Simulation summary

formula  symmetry  case  expt.  functional  result
ZnMgAsO4F  C2/c  -  -  HSE06  calculated min. direct gap 4.760 eV
monoclinic Sr3WO6  C2/m  -1% biaxial strain in the (010) plane  -  PBEsol  calculated min. direct gap 3.142 eV
Ba2TiSnO6  Fm-3m  -2.25% biaxial strain in the (001) plane, other dimensions held  -  B3LYP  calculated min. direct gap 5.281 eV
orthorhombic AlSn2NbO6  Amm2  -  -  AM05  calculated min. direct gap 1.524 eV
tetragonal Mg2CdHgTe4  I-4  +3% biaxial strain in the (001) plane  -  WC  calculated min. direct gap 0.883 eV
monoclinic Sr2HfPtO6  C2/m  at 5 GPa  -  HSE06  calculated min. direct gap 3.704 eV
monoclinic Al4PAsBiSb  Pm  -  -  HSE06  calculated min. direct gap 0.922 eV; harmonic mean of the directional hole effective masses 0.185 m_e
trigonal CsAg2TlSe2  P-3m1  -  -  TPSSh  calculated min. direct gap 0.825 eV
rhombohedral WO2  R3m  -  -  DD-r2SCANH  calculated min. direct gap 2.330 eV
trigonal Sn2GeS6  P-3m1  -  -  r2SCAN+rVV10  calculated min. direct gap 1.321 eV
tetragonal Rb2TiWN4  I-4  -  -  HISS+SOC  calculated min. direct gap 3.341 eV; harmonic mean of the directional hole effective masses 0.667 m_e
monoclinic BaScAuSe3  P21/m  -  -  MS1  calculated min. direct gap 0.280 eV
antifluorite Mg2Ge  Fm-3m  -  smallest direct gap = 1.64 eV  r²SCAN  calculated min. direct gap 1.688 eV
monoclinic HfAl2F8  C2/m  -  -  HSE06  calculated min. direct gap 3.925 eV; harmonic mean of the directional hole effective masses 2.065 m_e
trigonal InAlAs2  P3m1  -  -  DD-RSH-CAM  calculated min. direct gap 1.275 eV
RbBaP  F-43m  -  -  RS-DDH  calculated min. direct gap 2.083 eV; median energy of optical transitions 4.441 eV